Computed values

Compound & Symmetry & System & Method & Result \\
\hline
IrNiCu4Ga4 & P4mm & uniaxial strain ε = -2.25% along [001] & SevenNet-l3i5 (machine-learned potential) & volume 13.3 Å³/atom \\
InGaAl2N4 & P3m1 & - & DFT (PBE) & lowest zone-center optical phonon frequency (negative if imaginary) 83.20 cm⁻¹ \\